When Zn diffusion along the Σ5 (210)[001] symmetric tilt grain boundary in fcc Cu is calculated with r2SCAN (remark: this method missed its lab check), the energy of the substitutional Zn above the most stable state of Zn there is 0.00 eV, the energy of the pair of substitutional Zn and a vacancy on Cu sites above the most stable state of Zn there is 0.33 eV and the energy of the Zn interstitial or interstitialcy above the most stable state of Zn there is 0.32 eV.